{"compound": "Al6As2PSb3", "space_group": "P31m", "system": "neutral antisite P on the Al sublattice (PAl) (next to 1 As and 3 Sb), 36-atom supercell", "method": "DFT (PBEsol)", "remark": "doubtful", "total spin moment per cell [μB]": 0.235, "largest atomic spin magnetic moment [μB]": 0.025}
{"compound": "WO3", "space_group": "P4/nmm", "system": "P substituting for O (next to 1 W), under -0.8% of biaxial strain in the (001) plane, 1 in 24", "method": "revPBE", "remark": "doubtful: it relaxed to a cell whose proportions differ from the given one's by over 8%", "total spin moment per cell [μB]": 1.222, "largest atomic spin magnetic moment [μB]": 0.851}
{"compound": "Ba2ZrSnO6", "space_group": "Fm-3m", "system": "Nb substituting for Zr, 1 in 4", "method": "RPBE", "remark": "doubtful: the moment doesn't fit the electron count, so bands are partly filled on this k-mesh", "total spin moment per cell [μB]": 0.778, "largest atomic spin magnetic moment [μB]": 0.552}
{"compound": "cubic strontium titanate", "system": "Ti-site vanadium, doped with 25% vanadium", "method": "DFT (PBEsol)", "remark": "doubtful: the moment doesn't fit the electron count, so bands are partly filled on this k-mesh", "total spin moment per cell [μB]": 0.868, "largest atomic spin magnetic moment [μB]": 0.594}
{"compound": "hexagonal Gd2O3", "space_group": "P-3m1", "system": "N substituting for O (4-fold site), 5.56% N", "method": "DFT-LDA", "total spin moment per cell [μB]": 83, "largest atomic spin magnetic moment [μB]": 6.776}
{"compound": "vacancy-ordered double perovskite K2PtBr6", "space_group": "Fm-3m", "system": "S substituting for Br, 1 in 24", "method": "revTPSS", "total spin moment per cell [μB]": 1, "largest atomic spin magnetic moment [μB]": 0.444}
{"compound": "Ga4PN3", "space_group": "P-43m", "system": "Si substituting for N, 1 in 12", "method": "DFT (PBEsol)", "remark": "doubtful", "total spin moment per cell [μB]": 0.259, "largest atomic spin magnetic moment [μB]": 0.039}
{"compound": "Li4BaSe2I2", "space_group": "P4/mmm", "system": "Se-site Cl (ClSe), doped with 12.5% chlorine", "method": "DFT (PBE)", "remark": "doubtful", "total spin moment per cell [μB]": 0.111, "largest atomic spin magnetic moment [μB]": 0.004}
{"compound": "layered Li2MnO3", "space_group": "C2/m", "system": "neutral Li vacancy (site 1 of 3), 36-atom cell", "method": "WC", "remark": "doubtful", "total spin moment per cell [μB]": 0.001, "largest atomic spin magnetic moment [μB]": 2.494}
{"compound": "ScInN2", "space_group": "P3m1", "system": "Ge substituting for In (site 1 of 3), 1 in 9", "method": "DFT (PBEsol)", "remark": "doubtful", "total spin moment per cell [μB]": 0.155, "largest atomic spin magnetic moment [μB]": 0.015}
{"compound": "ordered Ga0.5Al0.5P", "space_group": "P-4m2", "system": "neutral Al-site vacancy (VAl), 32-atom supercell", "method": "revPBE", "remark": "doubtful: the moment doesn't fit the electron count, so bands are partly filled on this k-mesh", "total spin moment per cell [μB]": 1.887, "largest atomic spin magnetic moment [μB]": 0.143}
{"compound": "wurtzite CdTe", "space_group": "P63mc", "system": "In substituting for Cd, 1 in 18", "method": "PBE0", "total spin moment per cell [μB]": 0.997, "largest atomic spin magnetic moment [μB]": 0.121}
{"compound": "ordered HfS1.5Se0.5", "space_group": "P3m1", "system": "S-site As (AsS) (site 3 of 3), 1 out of 12", "method": "vdW-DF-cx", "remark": "doubtful", "total spin moment per cell [μB]": 0.202, "largest atomic spin magnetic moment [μB]": 0.056}
{"compound": "HfSn3O8 (hafnium tin oxide)", "space_group": "Pmmm", "system": "neutral Sn-site vacancy (VSn) (site 3 of 3), 24-atom supercell", "method": "DFT (r2SCAN)", "total spin moment per cell [μB]": 4, "largest atomic spin magnetic moment [μB]": 0.512}
{"compound": "pyrophanite (MnTiO3)", "space_group": "R-3", "system": "Sb substituting for Ti, 1 in 8", "method": "DFT (PBEsol)", "total spin moment per cell [μB]": 1, "largest atomic spin magnetic moment [μB]": 3.820}
{"compound": "half-Heusler ScNiSb", "space_group": "F-43m", "system": "neutral Sc interstitial, 24-atom cell", "method": "r2SCAN+rVV10", "remark": "doubtful: the moment doesn't fit the electron count, so bands are partly filled on this k-mesh", "total spin moment per cell [μB]": 1.71, "largest atomic spin magnetic moment [μB]": 0.434}
{"compound": "HfZrGe2O8", "space_group": "I-4m2", "system": "Al substituting for Ge (site 1 of 2), 1 in 6", "method": "LAK", "remark": "doubtful", "total spin moment per cell [μB]": 1}
{"compound": "LuScO3", "space_group": "P3m1", "system": "Pb substituting for Sc, 1 in 6", "method": "DFT (PBE)", "remark": "doubtful", "total spin moment per cell [μB]": 0.122, "largest atomic spin magnetic moment [μB]": 0.032}
{"compound": "ordered Mg0.5Zn0.5O", "space_group": "C2/m", "system": "Zn-site Au (AuZn) (site 2 of 2), 1 out of 6", "method": "DFT (PBEsol)", "remark": "doubtful: the moment doesn't fit the electron count, so bands are partly filled on this k-mesh", "total spin moment per cell [μB]": 0.525, "largest atomic spin magnetic moment [μB]": 0.224}
{"compound": "Al6N5P", "space_group": "Cm", "system": "neutral Al-site vacancy (VAl) (site 2 of 6), 36-atom supercell", "method": "DFT (PBE)", "total spin moment per cell [μB]": 0.999, "largest atomic spin magnetic moment [μB]": 0.396}
{"compound": "ordered LiTa0.5Nb0.5S3", "space_group": "R3", "system": "neutral antisite Nb on the Li sublattice (NbLi) (site 2 of 2), 30-atom supercell", "method": "DFT-LDA", "remark": "doubtful", "total spin moment per cell [μB]": 0.494, "largest atomic spin magnetic moment [μB]": 0.193}
{"compound": "LaScSi2O7", "space_group": "C2", "system": "O-site N (NO) (site 3 of 4), doped with 4.76% nitrogen", "method": "DFT (PBE)", "total spin moment per cell [μB]": 1, "largest atomic spin magnetic moment [μB]": 0.532}
{"compound": "ordered Hf0.5Zr0.5O2", "space_group": "P-4m2", "system": "O-site F (FO) (next to 2 Hf), 1 out of 16", "method": "DFT (PBE)", "total spin moment per cell [μB]": 0.969, "largest atomic spin magnetic moment [μB]": 0.139}
{"compound": "InAlO3 (indium aluminum oxide)", "space_group": "R3c", "system": "neutral In-site vacancy (VIn), 40-atom supercell", "method": "DFT (PBE)", "total spin moment per cell [μB]": 3, "largest atomic spin magnetic moment [μB]": 0.394}
{"compound": "NaMnAs (sodium manganese arsenide)", "space_group": "P4/nmm", "system": "neutral As-site vacancy (VAs), 24-atom supercell", "method": "DFT (PBE)", "remark": "doubtful", "total spin moment per cell [μB]": 0.009, "largest atomic spin magnetic moment [μB]": 3.559}
{"compound": "chalcopyrite lithium indium telluride", "system": "neutral Li-site vacancy (VLi), 32-atom supercell", "method": "DFT (r2SCAN)", "total spin moment per cell [μB]": 0.921, "largest atomic spin magnetic moment [μB]": 0.099}
{"compound": "Y2Sc3N5 (yttrium scandium nitride)", "space_group": "C2/m", "system": "neutral Sc-site vacancy (VSc) (site 1 of 2), 30-atom supercell", "method": "vdW-DF-cx", "remark": "doubtful: the moment doesn't fit the electron count, so bands are partly filled on this k-mesh", "total spin moment per cell [μB]": 1.117, "largest atomic spin magnetic moment [μB]": 0.158}
{"compound": "ordered Sb2S1.5Te1.5", "system": "S-site N (NS) (5-fold site) in a sheet, 1 out of 6", "method": "DFT (PBEsol)", "remark": "doubtful", "total spin moment per cell [μB]": 0.275, "largest atomic spin magnetic moment [μB]": 0.048}
{"compound": "CuH2AsO4", "space_group": "Pna21", "system": "neutral H-site vacancy (VH) (site 2 of 2), 32-atom supercell", "method": "DFT (PBE)", "total spin moment per cell [μB]": 1, "largest atomic spin magnetic moment [μB]": 0.226}
{"compound": "beta-Si3N4", "space_group": "P63/m", "system": "C substituting for N (site 2 of 2), 12.5% C", "method": "rSCAN", "remark": "doubtful", "total spin moment per cell [μB]": 0.111, "largest atomic spin magnetic moment [μB]": 0.056}
{"compound": "HgZnSSe", "space_group": "P3m1", "system": "Cu substituting for Zn, 1 in 9", "method": "DFT (PBEsol)", "remark": "doubtful", "total spin moment per cell [μB]": 0.434, "largest atomic spin magnetic moment [μB]": 0.100}
{"compound": "Al2CS", "space_group": "R3m", "system": "S-site Br (BrS), 1 out of 7", "method": "DFT (PBE)", "remark": "doubtful", "total spin moment per cell [μB]": 0.104, "largest atomic spin magnetic moment [μB]": 0.002}